Simulation summary

dmpd adsorbed on Ru(10-15) precovered with 13.3 O per nm², 1.35 nm² cell, dmpd: 2,4-dimethylpentadienyl; r²SCAN+rVV10//rev-vdW-DF2 (remark: the same calculation in rev-vdW-DF2 missed its lab check on clean surfaces; the layer rearranges into a higher form than its reference, and a lower one may exist; the search may have missed a lower arrangement of the layer); formation energy w.r.t. CH4(g) + H2(g): 6.58 eV; adsorption energy relative to that on the clean surface (positive = destabilized): 3.04 eV
CH3C(CH2)NH adsorbate on the Hf/N-terminated HfN(100) facet; rev-vdW-DF2 (remark: this method missed its lab check); formation energy (gas-phase references: CH4, NH3, H2): 1.28 eV
CH adsorbed on Si-terminated TaSi2(10-12) precovered with 7.9 Si per nm², 1.53 nm² cell; r²SCAN+rVV10//rev-vdW-DF2 (remark: the same calculation in rev-vdW-DF2 missed its lab check on clean surfaces); formation energy w.r.t. CH4(g) + H2(g): 1.01 eV; adsorption energy relative to that on the clean surface (positive = destabilized): 0.24 eV
cyclo[C(O)CCHCHCCCH2CH2] adsorbed on Ir(100); RPBE//rev-vdW-DF2 (remark: the same calculation in rev-vdW-DF2 missed its lab check); formation energy (gas-phase references: H2O, CH4, H2): 10.41 eV
NiCl adsorbed on Al/Ni-terminated NiAl(110) precovered with 7.5 Cl per nm², 0.94 nm² cell; RPBE//rev-vdW-DF2 (remark: the same calculation in rev-vdW-DF2 missed its lab check on clean surfaces); formation energy, ΔE_form, using solid Ni, HCl gas and H2 gas as references: 0.20 eV; adsorption energy relative to that on the clean surface (positive = destabilized): 0.41 eV
atomic Si adsorbed on Si-terminated IrSi(011) (axes b < a < c) precovered with 7.6 Si per nm², 1.57 nm² surface supercell; RPBE//rev-vdW-DF2 (remark: the same calculation in rev-vdW-DF2 missed its lab check on clean surfaces); formation energy w.r.t. SiH4(g) + H2(g): -0.20 eV; adsorption energy relative to that on the clean surface (positive = destabilized): 0.31 eV
adsorbed CHCC on CoAl(110) (mixed Al/Co termination, O precoverage 6.6 nm⁻²), 0.91 nm² surface supercell; RPBE//rev-vdW-DF2 (remark: the same calculation in rev-vdW-DF2 missed its lab check on clean surfaces); formation energy w.r.t. CH4(g) + H2(g): 5.16 eV; adsorption energy relative to that on the clean surface (positive = destabilized): -0.26 eV
Al(CH3)F adsorbed on Rh(100); rev-vdW-DF2 (remark: this method missed its lab check); formation energy taking Al(s), CH4(g), HF(g) and H2(g) as the reference states: -2.68 eV
V_O defect in the vicinity of the interface between a-Al2O3 and the (001) surface of SnO, 0.8 Å from interface 2 on the amorphous Al2O3 side, site bound to 2 Al, Fermi energy at the SnO valence band edge, chemical potential from molecular O2; r²SCAN+rVV10 (remark: one site in one model; not checked against measurements); formation energy, charge state +1: 6.48 eV; formation energy, charge state 0: 5.99 eV
interstitial hydrogen near the Al2O3/Si(001) heterointerface, 0.2 Å into the amorphous Al2O3 from interface 1, the upper (001) face of Si against Al2O3, bonded to 1 O at charge +1, bonded to 1 Si at charge -1, Fermi level at the VBM of Si, against H2 molecules; r2SCAN (remark: one site in one model; not checked against measurements); formation energy, charge state -1: 0.86 eV